formation of [Ru(H₂PO₄)(H₂O)₅]²⁺ from [Ru(H₂O)₆]³⁺ and H₂PO₄⁻ in aqueous solution with release of H₂O, ligand, in any protonation state: phosphate
functional: r2SCAN-D4/SMD//B3LYP-D4 with 12 explicit outer waters
remark: the same calculation in ωB97M-V/SMD missed its lab check; the method's mean absolute error on like measurements is 1.9 log units
log10 of the binding constant at 25 °C: 2.4

[Ru(C₂H₃N₃)(H₂O)₅]^3+ + C₂H₃N₃ <=> [Ru(C₂H₃N₃)₂(H₂O)₄]^3+ + H₂O (aqueous), ligand, in any protonation state: 1,2,4-triazole
functional: r2SCAN-D4/SMD//B3LYP-D4 with no outer waters
remark: the same calculation in ωB97M-V/SMD missed its lab check; the method's mean absolute error on like measurements is 8.8 log units
log10 of the binding constant at 25 °C: 8.8

the aqueous equilibrium [Fe(H2O)6]³⁺ + C4H5NO4²⁻ ⇌ [Fe(C4H5NO4)(H2O)3]⁺ + 3 H2O, ligand, in any protonation state: L-aspartate
functional: PBE0-D3(BJ)/SMD//B3LYP-D4 with 12 explicit outer waters
remark: the same calculation in ωB97M-V/SMD missed its lab check; the method's mean absolute error on like measurements is 2.2 log units
log10 of the binding constant at 25 °C: 17.3

reaction [Ga(H₂O)₆]³⁺ + C₃H₆NO₂⁻ ⇌ [Ga(C₃H₆NO₂)(H₂O)₄]²⁺ + 2 H₂O in aqueous solution, ligand, in any protonation state: L-alaninate
functional: PBE0-D3(BJ)/SMD//B3LYP-D4 with no outer waters
remark: the same calculation in ωB97M-V/SMD missed its lab check; the method's mean absolute error on like measurements is 8.8 log units
log10 of the binding constant at 25 °C: 23.1

aqueous complex formation ([Fe(H₂O)₆]^2+ + CH₂N₅^- = [Fe(CH₂N₅)(H₂O)₅]^+ + H₂O), ligand, in any protonation state: 5-aminotetrazolate
functional: LC-ωPBE-D3(BJ)/SMD//B3LYP-D4 with no outer waters
remark: the same calculation in ωB97M-V/SMD missed its lab check; the method's mean absolute error on like measurements is 8.8 log units
log10 of the binding constant at 25 °C: 5.2

formation of [Zn(C₂H₈N₂)₂(H₂O)₂]²⁺ from [Zn(C₂H₈N₂)(H₂O)₄]²⁺ and C₂H₈N₂ with release of 2 H₂O in aqueous solution, ligand, in any protonation state: ethylenediamine
functional: ωB97M-V/C-PCM//B3LYP-D4 with no outer waters
remark: the same calculation in ωB97M-V/SMD missed its lab check
log10 of the binding constant at 25 °C: 12.0

formation of [CoCl₅(H₂O)]²⁻ from [CoCl₄(H₂O)₂]⁻ and Cl⁻ with loss of H₂O in aqueous solution
functional: r2SCAN-D4/SMD//B3LYP-D4 with no outer waters
remark: the same calculation in ωB97M-V/SMD missed its lab check; the method's mean absolute error on like measurements is 8.8 log units; a closed shell was kept, though an open one is lower; a structure keeps a stray imaginary mode; a species may have a lower form
log10 of the binding constant at 25 °C: -1.0

aqueous complex formation ([Pt(H₂O)₄]^2+ + C₃H₃N₂^- = [Pt(C₃H₄N₂)(OH)(H₂O)₂]^+ + H₂O), ligand, in any protonation state: imidazole
functional: r2SCAN-D4/SMD//B3LYP-D4 with 12 explicit outer waters
remark: the same calculation in ωB97M-V/SMD missed its lab check; the method's mean absolute error on like measurements is 1.9 log units
log10 of the binding constant at 25 °C: 26.6

the aqueous equilibrium [Zn(H2O)6]²⁺ + C3H2O4²⁻ ⇌ [Zn(C3H2O4)(H2O)4] + 2 H2O, ligand, in any protonation state: malonate
functional: PBE0-D3(BJ)/SMD//B3LYP-D4 with no outer waters
remark: the same calculation in ωB97M-V/SMD missed its lab check; the method's mean absolute error on like measurements is 8.8 log units
log10 of the binding constant at 25 °C: 13.1

[Cu(H₂O)₄]⁺(aq) + CH₃O₃S⁻(aq) ⇌ [Cu(CH₃O₃S)(H₂O)₃](aq) + H₂O, ligand, in any protonation state: methanesulfonate
functional: r2SCAN-D4/SMD//B3LYP-D4 with no outer waters
remark: the same calculation in ωB97M-V/SMD missed its lab check; the method's mean absolute error on like measurements is 8.8 log units
log10 of the binding constant at 25 °C: 1.5

formation of [Ni(C₄H₁₃N₃)(H₂O)₃]²⁺ from [Ni(H₂O)₆]²⁺ and C₄H₁₃N₃ with release of 3 H₂O in aqueous solution, ligand, in any protonation state: diethylenetriamine
functional: PBE0-D3(BJ)/SMD//B3LYP-D4 with no outer waters
remark: the same calculation in ωB97M-V/SMD missed its lab check; the method's mean absolute error on like measurements is 8.8 log units
log10 of the binding constant at 25 °C: 22.8

reaction [La(H₂O)₉]³⁺ + H₃SiO₄⁻ ⇌ [La(H₃SiO₄)(H₂O)₇]²⁺ + 2 H₂O in aqueous solution, ligand, in any protonation state: silicate
functional: r2SCAN-D4/SMD//B3LYP-D4 with 12 explicit outer waters
remark: the same calculation in ωB97M-V/SMD missed its lab check; the method's mean absolute error on like measurements is 1.9 log units
log10 of the binding constant at 25 °C: 1.5